Calculated properties

1. orthorhombic ZnGaON in Pmn2₁: r2SCAN+rVV10 net spin moment 0.00 μB/atom
2. ZrCo4Ga3 in P4/mmm: r²SCAN net spin moment 0.00 μB/atom
3. ZrSn2 in Fddd: r2SCAN+rVV10 net spin moment 0.00 μB/atom
4. orthorhombic bismuth gallium oxide Bi₃GaO₆ in Cmc2₁: r2SCANh net spin moment 0.00 μB/atom
5. monoclinic lithium dysprosium oxide LiDyO₂ in P2₁/c: r²SCAN (remark: 4f moments left out) net spin moment 0.00 μB/atom
6. trigonal V-Mn-Ru compound V₃Mn₂Ru in P3̄m1: r²SCAN net spin moment 0.09 μB/atom
7. monoclinic rhodium tin antimonide Rh₄SnSb₃ in Pm: r²SCAN net spin moment 0.00 μB/atom
8. orthorhombic lithium indium selenide in Pna2₁: r2SCAN+rVV10 net spin moment 0.00 μB/atom
9. cubic Hf-Mo compound HfMo in Pm3̄m: r2SCAN+rVV10 net spin moment 0.00 μB/atom
10. NaErP2S6 in P-1: r²SCAN (remark: 4f moments left out) net spin moment 0.00 μB/atom
11. orthorhombic titanium niobium boride Ti₂Nb₃B₆ in Amm2: r²SCAN net spin moment 0.00 μB/atom
12. triclinic Pr₁₇Dy₆SbO₃₆ in P1: r²SCAN (remark: 4f moments left out) net spin moment 0.00 μB/atom
13. orthorhombic magnesium vanadium oxide MgVO₃ in Cmcm: r2SCAN+U (remark: the magnetic order is undecided) net spin moment 0.00 μB/atom
14. Ca4Te3S in P4/mmm: r2SCAN+rVV10 net spin moment 0.00 μB/atom
15. Ga2V4O9 in C2/c: r2SCAN+U net spin moment 0.00 μB/atom
16. monoclinic CaMn₃(P₂O₇)₂ in P2₁/c: r²SCAN (remark: the magnetic order is undecided) net spin moment 0.23 μB/atom